DFT results

We ran hybrid DFT (HSE06) on orthorhombic ZnB₁₂C₂ (Imma, No. 74) and found that its calculated least direct gap is 1.80 eV.

We ran hybrid DFT (HSE06) on Cd2TaN3 (Cmc21) and found that its calculated least direct gap is 2.95 eV and its calculated band gap with spin-orbit coupling is 2.23 eV.

We ran r2SCAN+rVV10 on trigonal AlBe₄C₂N (P3m1, No. 156) and found that its calculated least direct gap is 3.54 eV.

We ran hybrid DFT (HSE06) on Cs8Pb7SnO12 (Pm) and found that its calculated least direct gap is 3.13 eV, its calculated band gap with spin-orbit coupling is 3.14 eV, its density is 5.76 g/cm³ and its energy above competing phases is 9 meV/atom.

We ran hybrid DFT (HSE06) on cubic BaZrO3 (Pm-3m) and found that its calculated least direct gap is 4.99 eV, its calculated band gap with spin-orbit coupling is 4.69 eV, its density is 6.23 g/cm³ and its energy above competing phases is -48 meV/atom. As measured, it has a smallest direct gap of 5.3 eV (cubic perovskite, Gamma-Gamma), a band gap of 5.3 eV (cubic perovskite) and a density of 6.26 g/cm³ (pycnometry).

When trigonal ThAcO₂N (P3̄m1, No. 164) is calculated with hybrid DFT (HSE06), the calculated least direct gap is 3.23 eV.

When rhombohedral Hf₃Rb₄Te₈ (R3̄m, No. 166) is calculated with hybrid DFT (HSE06), the calculated least direct gap is 0.70 eV and the calculated band gap with spin-orbit coupling is 0.35 eV.

We ran DFT (r2SCAN) on orthorhombic Ag₂Tl₂GeS₄ (C222, No. 21) and found that its calculated least direct gap is 1.96 eV.

We ran HSEsol on tetragonal Ba₂O₃ (I4₁/amd, No. 141) and found that its calculated least direct gap is 3.42 eV, its calculated band gap with spin-orbit coupling is 3.38 eV and its density is 6.04 g/cm³.

When monoclinic In₂Cu₂Tl₃LiNa₂S₁₀ (C2, No. 5) is calculated with hybrid DFT (HSE06), the calculated least direct gap is 1.09 eV and the calculated band gap with spin-orbit coupling is 1.10 eV.

We ran hybrid DFT (HSE06) on monoclinic CuGaAlO₆P (Cc, No. 9) and found that its calculated least direct gap is 3.63 eV, its calculated band gap with spin-orbit coupling is 3.62 eV, its density is 2.59 g/cm³ and its energy above competing phases is 38 meV/atom.

We ran hybrid DFT (HSE06) on rhombohedral VMgO₂ (R3̄m, No. 166) and found that its calculated least direct gap is 3.46 eV, its density is 4.65 g/cm³ and its energy above competing phases is -7 meV/atom.